Relaxed structures from a DFT study of an ordered alloy with Ca on 1 of 16 Ru sites in Ru (P63/mmc); neutral Ru15Ca cell of symmetry P-6m2, in tension along [0001]

They can include metastable forms, forms that only their symmetry keeps from distorting, and reference structures, such as a clean host or a free molecule. Many lattices were held, and may come from another functional.

The crystal with its guest (Ru15Ca), relaxed in r2SCAN with the lattice free:
{"group": "P-6m2", "cell": {"a": 5.459, "c": 8.671}, "sites": [["Ca", "1e", "2/3", "1/3", 0], ["Ru", "1f", "2/3", "1/3", 0.5], ["Ru", "2h", "1/3", "2/3", 0.2451], ["Ru", "3j", 0.1669, 0.3339, 0], ["Ru", "3k", 0.1714, 0.3428, 0.5], ["Ru", "6n", 0.3252, 0.1626, 0.2616]]}

The crystal with its guest (Ru15Ca), relaxed in r2SCAN with its tensile strain held at 1% and its other strains free:
{"group": "P-6m2", "cell": {"a": 5.446, "c": 8.757}, "sites": [["Ca", "1a", 0, 0, 0], ["Ru", "1b", 0, 0, 0.5], ["Ru", "2i", "2/3", "1/3", 0.2445], ["Ru", "3j", 0.5002, 0.0003, 0], ["Ru", "3k", 0.5047, 0.0095, 0.5], ["Ru", "6n", 0.1707, 0.3414, 0.2626]]}

The crystal with its guest (Ru15Ca), relaxed in r2SCAN with its tensile strain held at 2.5% and its other strains free:
{"group": "P-6m2", "cell": {"a": 5.428, "c": 8.887}, "sites": [["Ca", "1a", 0, 0, 0], ["Ru", "1b", 0, 0, 0.5], ["Ru", "2i", "2/3", "1/3", 0.2431], ["Ru", "3j", 0.0002, 0.5001, 0], ["Ru", "3k", 0.5047, 0.0094, 0.5], ["Ru", "6n", 0.1706, 0.3412, 0.2641]]}

The crystal with its guest (Ru15Ca), relaxed in r2SCAN with its tensile strain held at 5% and its other strains free:
{"group": "P-6m2", "cell": {"a": 5.4, "c": 9.104}, "sites": [["Ca", "1a", 0, 0, 0], ["Ru", "1b", 0, 0, 0.5], ["Ru", "2i", "2/3", "1/3", 0.2395], ["Ru", "3j", 0.0015, 0.5008, 0], ["Ru", "3k", 0.5047, 0.0095, 0.5], ["Ru", "6n", 0.1702, 0.3404, 0.2673]]}

The crystal with its guest (Ru15Ca), relaxed in r2SCAN with its tensile strain held at 7.5% and its other strains free:
{"group": "P-6m2", "cell": {"a": 5.375, "c": 9.321}, "sites": [["Ca", "1a", 0, 0, 0], ["Ru", "1b", 0, 0, 0.5], ["Ru", "2i", "2/3", "1/3", 0.2337], ["Ru", "3j", 0.0033, 0.5016, 0], ["Ru", "3k", 0.5048, 0.0097, 0.5], ["Ru", "6n", 0.1695, 0.3389, 0.2712]]}

The crystal with its guest (Ru15Ca), relaxed in r2SCAN with its tensile strain held at 10% and its other strains free:
{"group": "P-6m2", "cell": {"a": 5.352, "c": 9.538}, "sites": [["Ca", "1a", 0, 0, 0], ["Ru", "1b", 0, 0, 0.5], ["Ru", "2i", "2/3", "1/3", 0.227], ["Ru", "3j", 0.0043, 0.5022, 0], ["Ru", "3k", 0.5054, 0.0108, 0.5], ["Ru", "6n", 0.1686, 0.3371, 0.2753]]}

The crystal with its guest (Ru15Ca), relaxed in r2SCAN with its tensile strain held at 12.5% and its other strains free:
{"group": "P-6m2", "cell": {"a": 5.33, "c": 9.754}, "sites": [["Ca", "1a", 0, 0, 0], ["Ru", "1b", 0, 0, 0.5], ["Ru", "2i", "2/3", "1/3", 0.2216], ["Ru", "3j", 0.0041, 0.502, 0], ["Ru", "3k", 0.5062, 0.0124, 0.5], ["Ru", "6n", 0.1676, 0.3352, 0.2792]]}

The crystal with its guest (Ru15Ca), relaxed in r2SCAN with its tensile strain held at 20% and its other strains free:
{"group": "P-6m2", "cell": {"a": 5.264, "c": 10.405}, "sites": [["Ca", "1a", 0, 0, 0], ["Ru", "1b", 0, 0, 0.5], ["Ru", "2i", "2/3", "1/3", 0.2109], ["Ru", "3j", 0.0048, 0.5024, 0], ["Ru", "3k", 0.5079, 0.0158, 0.5], ["Ru", "6n", 0.1658, 0.3317, 0.2907]]}

The crystal with its guest (Ru15Ca), relaxed in r2SCAN with its tensile strain held at 15% and its other strains free:
{"group": "P-6m2", "cell": {"a": 5.308, "c": 9.971}, "sites": [["Ca", "1a", 0, 0, 0], ["Ru", "1b", 0, 0, 0.5], ["Ru", "2i", "2/3", "1/3", 0.2174], ["Ru", "3j", 0.0042, 0.5021, 0], ["Ru", "3k", 0.5067, 0.0133, 0.5], ["Ru", "6n", 0.167, 0.334, 0.2834]]}

The crystal with its guest (Ru15Ca), relaxed in r2SCAN with its tensile strain held at 17.5% and its other strains free:
{"group": "P-6m2", "cell": {"a": 5.286, "c": 10.188}, "sites": [["Ca", "1a", 0, 0, 0], ["Ru", "1b", 0, 0, 0.5], ["Ru", "2i", "2/3", "1/3", 0.2142], ["Ru", "3j", 0.0043, 0.5021, 0], ["Ru", "3k", 0.5072, 0.0145, 0.5], ["Ru", "6n", 0.1665, 0.3329, 0.287]]}

The crystal with its guest (Ru15Ca), relaxed in PBEsol with the lattice free:
{"group": "P-6m2", "cell": {"a": 5.431, "c": 8.632}, "sites": [["Ca", "1a", 0, 0, 0], ["Ru", "1b", 0, 0, 0.5], ["Ru", "2i", "2/3", "1/3", 0.2457], ["Ru", "3j", 0.5003, 0.0007, 0], ["Ru", "3k", 0.5043, 0.0086, 0.5], ["Ru", "6n", 0.1703, 0.3407, 0.2608]]}

The crystal with its guest (Ru15Ca), relaxed in PBEsol with its tensile strain held at 1% and its other strains free:
{"group": "P-6m2", "cell": {"a": 5.418, "c": 8.718}, "sites": [["Ca", "1e", "2/3", "1/3", 0], ["Ru", "1f", "2/3", "1/3", 0.5], ["Ru", "2h", "1/3", "2/3", 0.2452], ["Ru", "3j", 0.1669, 0.3338, 0], ["Ru", "3k", 0.1709, 0.3418, 0.5], ["Ru", "6n", 0.326, 0.163, 0.2617]]}

The crystal with its guest (Ru15Ca), relaxed in PBEsol with its tensile strain held at 2.5% and its other strains free:
{"group": "P-6m2", "cell": {"a": 5.4, "c": 8.847}, "sites": [["Ca", "1a", 0, 0, 0], ["Ru", "1b", 0, 0, 0.5], ["Ru", "2i", "2/3", "1/3", 0.244], ["Ru", "3j", 0.5001, 0.0001, 0], ["Ru", "3k", 0.5042, 0.0084, 0.5], ["Ru", "6n", 0.1702, 0.3404, 0.2632]]}

The crystal with its guest (Ru15Ca), relaxed in PBEsol with its tensile strain held at 5% and its other strains free:
{"group": "P-6m2", "cell": {"a": 5.373, "c": 9.063}, "sites": [["Ca", "1a", 0, 0, 0], ["Ru", "1b", 0, 0, 0.5], ["Ru", "2i", "2/3", "1/3", 0.2414], ["Ru", "3j", 0.0008, 0.5004, 0], ["Ru", "3k", 0.5042, 0.0084, 0.5], ["Ru", "6n", 0.1699, 0.3399, 0.266]]}

The crystal with its guest (Ru15Ca), relaxed in PBEsol with its tensile strain held at 7.5% and its other strains free:
{"group": "P-6m2", "cell": {"a": 5.349, "c": 9.279}, "sites": [["Ca", "1a", 0, 0, 0], ["Ru", "1b", 0, 0, 0.5], ["Ru", "2i", "2/3", "1/3", 0.2364], ["Ru", "3j", 0.0019, 0.501, 0], ["Ru", "3k", 0.5043, 0.0085, 0.5], ["Ru", "6n", 0.1695, 0.339, 0.2697]]}

The crystal with its guest (Ru15Ca), relaxed in PBEsol with its tensile strain held at 10% and its other strains free:
{"group": "P-6m2", "cell": {"a": 5.325, "c": 9.495}, "sites": [["Ca", "1a", 0, 0, 0], ["Ru", "1b", 0, 0, 0.5], ["Ru", "2i", "2/3", "1/3", 0.2298], ["Ru", "3j", 0.0028, 0.5014, 0], ["Ru", "3k", 0.5046, 0.0092, 0.5], ["Ru", "6n", 0.1688, 0.3375, 0.2737]]}

The crystal with its guest (Ru15Ca), relaxed in PBEsol with its tensile strain held at 12.5% and its other strains free:
{"group": "P-6m2", "cell": {"a": 5.303, "c": 9.71}, "sites": [["Ca", "1a", 0, 0, 0], ["Ru", "1b", 0, 0, 0.5], ["Ru", "2i", "2/3", "1/3", 0.2242], ["Ru", "3j", 0.0034, 0.5017, 0], ["Ru", "3k", 0.5052, 0.0103, 0.5], ["Ru", "6n", 0.1679, 0.3358, 0.2776]]}

The crystal with its guest (Ru15Ca), relaxed in PBEsol with its tensile strain held at 20% and its other strains free:
{"group": "P-6m2", "cell": {"a": 5.238, "c": 10.358}, "sites": [["Ca", "1e", "2/3", "1/3", 0], ["Ru", "1f", "2/3", "1/3", 0.5], ["Ru", "2h", "1/3", "2/3", 0.2128], ["Ru", "3j", 0.1647, 0.3293, 0], ["Ru", "3k", 0.1735, 0.3471, 0.5], ["Ru", "6n", 0.3339, 0.167, 0.2891]]}

The crystal with its guest (Ru15Ca), relaxed in PBEsol with its tensile strain held at 22.5% and its other strains free:
{"group": "P-6m2", "cell": {"a": 5.216, "c": 10.574}, "sites": [["Ca", "1a", 0, 0, 0], ["Ru", "1b", 0, 0, 0.5], ["Ru", "2i", "2/3", "1/3", 0.2095], ["Ru", "3j", 0.0051, 0.5025, 0], ["Ru", "3k", 0.5076, 0.0152, 0.5], ["Ru", "6n", 0.1657, 0.3315, 0.2926]]}

The crystal with its guest (Ru15Ca), relaxed in PBEsol with its tensile strain held at 15% and its other strains free:
{"group": "P-6m2", "cell": {"a": 5.281, "c": 9.926}, "sites": [["Ca", "1a", 0, 0, 0], ["Ru", "1b", 0, 0, 0.5], ["Ru", "2i", "2/3", "1/3", 0.2195], ["Ru", "3j", 0.0032, 0.5016, 0], ["Ru", "3k", 0.5057, 0.0114, 0.5], ["Ru", "6n", 0.1672, 0.3344, 0.2818]]}

The crystal with its guest (Ru15Ca), relaxed in PBEsol with its tensile strain held at 17.5% and its other strains free:
{"group": "P-6m2", "cell": {"a": 5.259, "c": 10.142}, "sites": [["Ca", "1a", 0, 0, 0], ["Ru", "1b", 0, 0, 0.5], ["Ru", "2i", "2/3", "1/3", 0.2158], ["Ru", "3j", 0.0034, 0.5017, 0], ["Ru", "3k", 0.5063, 0.0126, 0.5], ["Ru", "6n", 0.1667, 0.3335, 0.2855]]}

The crystal with its guest (Ru15Ca), relaxed in RPBE with the lattice free:
{"group": "P-6m2", "cell": {"a": 5.526, "c": 8.782}, "sites": [["Ca", "1a", 0, 0, 0], ["Ru", "1b", 0, 0, 0.5], ["Ru", "2i", "2/3", "1/3", 0.245], ["Ru", "3j", 0.5003, 0.0006, 0], ["Ru", "3k", 0.5049, 0.0098, 0.5], ["Ru", "6n", 0.1711, 0.3422, 0.2621]]}

The crystal with its guest (Ru15Ca), relaxed in RPBE with its tensile strain held at 1% and its other strains free:
{"group": "P-6m2", "cell": {"a": 5.513, "c": 8.87}, "sites": [["Ca", "1a", 0, 0, 0], ["Ru", "1b", 0, 0, 0.5], ["Ru", "2i", "2/3", "1/3", 0.2444], ["Ru", "3j", 0.5002, 0.0004, 0], ["Ru", "3k", 0.5049, 0.0097, 0.5], ["Ru", "6n", 0.1711, 0.3421, 0.263]]}

The crystal with its guest (Ru15Ca), relaxed in RPBE with its tensile strain held at 2.5% and its other strains free:
{"group": "P-6m2", "cell": {"a": 5.495, "c": 9.002}, "sites": [["Ca", "1a", 0, 0, 0], ["Ru", "1b", 0, 0, 0.5], ["Ru", "2i", "2/3", "1/3", 0.2431], ["Ru", "3j", 0.0001, 0.5, 0], ["Ru", "3k", 0.5048, 0.0096, 0.5], ["Ru", "6n", 0.1709, 0.3417, 0.2646]]}

The crystal with its guest (Ru15Ca), relaxed in RPBE with its tensile strain held at 5% and its other strains free:
{"group": "P-6m2", "cell": {"a": 5.467, "c": 9.221}, "sites": [["Ca", "1a", 0, 0, 0], ["Ru", "1b", 0, 0, 0.5], ["Ru", "2i", "2/3", "1/3", 0.2397], ["Ru", "3j", 0.0012, 0.5006, 0], ["Ru", "3k", 0.5047, 0.0095, 0.5], ["Ru", "6n", 0.1704, 0.3407, 0.2677]]}

The crystal with its guest (Ru15Ca), relaxed in RPBE with its tensile strain held at 7.5% and its other strains free:
{"group": "P-6m2", "cell": {"a": 5.443, "c": 9.441}, "sites": [["Ca", "1a", 0, 0, 0], ["Ru", "1b", 0, 0, 0.5], ["Ru", "2i", "2/3", "1/3", 0.2344], ["Ru", "3j", 0.0026, 0.5013, 0], ["Ru", "3k", 0.5048, 0.0096, 0.5], ["Ru", "6n", 0.1696, 0.3393, 0.2716]]}

The crystal with its guest (Ru15Ca), relaxed in RPBE with its tensile strain held at 10% and its other strains free:
{"group": "P-6m2", "cell": {"a": 5.42, "c": 9.661}, "sites": [["Ca", "1a", 0, 0, 0], ["Ru", "1b", 0, 0, 0.5], ["Ru", "2i", "2/3", "1/3", 0.2279], ["Ru", "3j", 0.0035, 0.5018, 0], ["Ru", "3k", 0.5052, 0.0104, 0.5], ["Ru", "6n", 0.1687, 0.3374, 0.2756]]}

The crystal with its guest (Ru15Ca), relaxed in RPBE with its tensile strain held at 12.5% and its other strains free:
{"group": "P-6m2", "cell": {"a": 5.397, "c": 9.88}, "sites": [["Ca", "1e", "2/3", "1/3", 0], ["Ru", "1f", "2/3", "1/3", 0.5], ["Ru", "2h", "1/3", "2/3", 0.2223], ["Ru", "3j", 0.1649, 0.3299, 0], ["Ru", "3k", 0.1726, 0.3452, 0.5], ["Ru", "6n", 0.3313, 0.1656, 0.2794]]}

The crystal with its guest (Ru15Ca), relaxed in RPBE with its tensile strain held at 17.5% and its other strains free:
{"group": "P-6m2", "cell": {"a": 5.356, "c": 10.319}, "sites": [["Ca", "1a", 0, 0, 0], ["Ru", "1b", 0, 0, 0.5], ["Ru", "2i", "2/3", "1/3", 0.215], ["Ru", "3j", 0.0033, 0.5016, 0], ["Ru", "3k", 0.507, 0.014, 0.5], ["Ru", "6n", 0.1663, 0.3326, 0.2875]]}

The crystal with its guest (Ru15Ca), relaxed in RPBE with its tensile strain held at 20% and its other strains free:
{"group": "P-6m2", "cell": {"a": 5.335, "c": 10.539}, "sites": [["Ca", "1a", 0, 0, 0], ["Ru", "1b", 0, 0, 0.5], ["Ru", "2i", "2/3", "1/3", 0.2117], ["Ru", "3j", 0.0038, 0.5019, 0], ["Ru", "3k", 0.5079, 0.0158, 0.5], ["Ru", "6n", 0.1659, 0.3318, 0.2912]]}

The crystal with its guest (Ru15Ca), relaxed in RPBE with its tensile strain held at 15% and its other strains free:
{"group": "P-6m2", "cell": {"a": 5.376, "c": 10.1}, "sites": [["Ca", "1a", 0, 0, 0], ["Ru", "1b", 0, 0, 0.5], ["Ru", "2i", "2/3", "1/3", 0.2182], ["Ru", "3j", 0.0034, 0.5017, 0], ["Ru", "3k", 0.5064, 0.0129, 0.5], ["Ru", "6n", 0.1671, 0.3341, 0.2836]]}
